Calculated properties

Q: What does r2SCAN give for CaO₂ (space group Immm, No. 71) (under 2.5 GPa)?
A: The longest center-to-vertex distance in the Ca coordination polyhedron is 2.395 Å and the ΔV/V is -2.279 %.

Task: estimate the r2SCAN result for GaIrRuCa₂Si (space group Pmm2, No. 25).
Answer: longest center-to-vertex distance in the Ca coordination polyhedron 3.538 Å

Task: estimate the r2SCAN result for CaLaIn4 (space group Imm2) (-1% uniaxial strain along [100]).
Answer: longest center-to-vertex distance in the Ca coordination polyhedron 3.466 Å and average Poisson strain 0.317 %

Task: estimate the HSE06 result for Al₂Ca₃As₄ (space group C2/c, No. 15) (ε_biax = -2.4% in the (010) plane).
Answer: longest center-to-vertex distance in the Ca coordination polyhedron 3.725 Å and ε⊥ (normal to the (010) plane) 1.172 %

Q: What does r2SCAN give for two-layer pseudowollastonite (CaSiO₃) (under uniaxial strain of +1.2% in the [001] direction)?
A: The longest center-to-vertex distance in the Ca coordination polyhedron is 2.642 Å and the average Poisson strain is -0.440 %.

Q: What does r2SCAN give for Zn₄ScCa (space group Pmmm, No. 47) (ε_biax = -1% in the (001) plane)?
A: The longest center-to-vertex distance in the Ca coordination polyhedron is 3.305 Å and the ε⊥ (normal to the (001) plane) is 0.560 %.

Q: What does r2SCAN give for ordered Ba₀.₅Ca₀.₅N₂ (space group C2, No. 5) (ε_biax = -1% in the (001) plane)?
A: The longest center-to-vertex distance in the Ca coordination polyhedron is 2.832 Å and the ε⊥ (normal to the (001) plane) is 0.950 %.

Task: estimate the r2SCAN result for GaPt₂CaSr (space group Imm2, No. 44) (ε_biax = -0.5% in the (010) plane).
Answer: longest center-to-vertex distance in the Ca coordination polyhedron 3.704 Å and ε⊥ (normal to the (010) plane) 0.334 %

Q: What does r2SCAN give for ordered Ba₀.₅Ca₀.₅IrGe₃ (space group Amm2, No. 38) (under 6 GPa)?
A: The longest center-to-vertex distance in the Ca coordination polyhedron is 3.461 Å and the ΔV/V is -5.426 %.

Task: estimate the r2SCAN result for ordered Ba₀.₇₅Ca₀.₂₅Te (space group Cmmm, No. 65) (ε_biax = +2% in the (001) plane).
Answer: longest center-to-vertex distance in the Ca coordination polyhedron 3.417 Å and ε⊥ (normal to the (001) plane) -1.411 %